Simulation summary

rock-salt MgO, interstitial H atom, charge 0, spin 1/2, about Td symmetry, nucleus: Mg with 6 O at 2.06 to 2.11 Å, 3.51 Å from the atom with the most spin, mean of 12 alike | DD-PBE0 on HSE06 geometries (remark: this charge is never the stable one; the isotropic part lacks core polarization) | ²⁵Mg isotropic hyperfine coupling constant -0.48 MHz | ²⁵Mg axial hyperfine parameter b (A∥ = a + 2b) -0.15 MHz